{"compound": "Cu2InScO4(11-20)", "space_group": "P-3m1", "system": "6.5 Å film", "method": "r2SCAN", "mean NN distance [angstrom]": 1.875, "geometric slab thickness excluding atomic radii [angstrom]": 5.019, "minimum interatomic distance [angstrom]": 1.811}
{"compound": "CuSnO2", "space_group": "P4mm", "system": "sheet, 4 layers", "method": "PBE+D3(BJ)", "mean NN distance [angstrom]": 2.030, "thickness between the outermost atoms [angstrom]": 14.12, "average layer spacing d_avg [angstrom]": 4.194}
{"compound": "TiTaSi4(010)", "space_group": "Amm2", "system": "7.1 Å film", "method": "PBE", "mean NN distance [angstrom]": 2.478, "geometric slab thickness excluding atomic radii [angstrom]": 5.923, "minimum interatomic distance [angstrom]": 2.360}
{"compound": "NbMo2ReS8", "space_group": "Pm", "system": "two-dimensional crystal, 2 layers", "method": "PBE+D3(BJ)", "mean NN distance [angstrom]": 2.399, "thickness between the outermost atoms [angstrom]": 9.246, "average layer spacing d_avg [angstrom]": 6.030}